Within GGA-PBEsol, neutral magnesium on the zinc site (Mg_Zn) (site 2 of 3) in MgHgZn3Te5 (space group Cm) (vs. pure elements, 30 atoms/cell) is found to have a formation enthalpy of -0.86 eV.
Within TM, a neutral aluminum vacancy (V_Al) in MgZr2Al (space group P4/mmm) (vs. pure elements, 36 atoms/cell) (remark: doubtful: it includes the strain energy of another functional's geometry) is found to have a formation enthalpy of 3.38 eV.
Neutral aluminum on the boron site (Al_B) in AlB4N5 (space group I-4) (vs. pure elements, 30 atoms/cell) was studied in rSCAN (remark: doubtful: it includes the strain energy of another functional's geometry), where its formation enthalpy equals 1.19 eV.
Within LDA, neutral selenium on the tin site (Se_Sn) in K2SnSe3 (space group P-1) (vs. pure elements, 36 atoms/cell) (remark: doubtful: it includes the strain energy of another functional's geometry) is found to have a formation enthalpy of 1.95 eV.
Neutral aluminum on the ruthenium site (Al_Ru) (14-fold site) in Ru3PtAl4 (space group R-3m) (vs. pure elements, 32 atoms/cell) was studied in r²SCAN, where its formation enthalpy equals 0.81 eV.
Within BEEF-vdW, neutral cadmium on the tellurium site (Cd_Te) (next to 4 Cd) in Cd3ZnS2Te2 (space group P3m1) (vs. pure elements, 32 atoms/cell) is found to have a formation enthalpy of 2.30 eV.
Within PET-OMat-S+D3(BJ) (machine-learned potential), a neutral Te vacancy (site 3 of 6) in BiInSb2Te6 (space group P1) (30-atom cell, from the pure elements) (remark: doubtful) is found to have a formation enthalpy of 1.38 eV.
A neutral fluorine vacancy (V_F) (4-fold site) in Li2BF5 (space group I4_1/amd) (vs. pure elements, 32 atoms/cell) was studied in r²SCAN, where its formation enthalpy equals 7.41 eV.